Calculated properties

crystal	space group	case	functional	energy of formation of a 5 nm nanocrystal based on surface slabs optimised with an ML potential instead of DFT [eV/atom]
orthorhombic Ba2SiO4	Pnma	-	r2SCAN+rVV10, with faces that a learned potential relaxed and DFT didn't	-3.218
Ca$_{2}$HfO$_{4}$	Pbam	-	r2SCAN, with faces that a learned potential relaxed and DFT didn't	-3.383
Y$_{2}$PbS	I4$_{1}$/amd	face: (0 0 1)	r2SCAN, with faces that a learned potential relaxed and DFT didn't	-1.263
BiMg2VO6	Cmcm	face: (0 1 0)	r2SCAN, with faces that a learned potential relaxed and DFT didn't	-2.382
Sn3Si	P-4m2	face: (0 0 1)	r2SCAN+rVV10, with faces that a learned potential relaxed and DFT didn't	0.318
K$_{2}$Ag$_{4}$S$_{3}$	C2/m	-	r2SCAN+rVV10, with faces that a learned potential relaxed and DFT didn't	-0.522
Ag$_{3}$Au$_{2}$	C2/m	-	r2SCAN+rVV10, with faces that a learned potential relaxed and DFT didn't	0.118
MgNi$_{4}$O$_{5}$(O$_{2}$)$_{2}$	P2/c	-	r2SCAN, with faces that a learned potential relaxed and DFT didn't	-0.884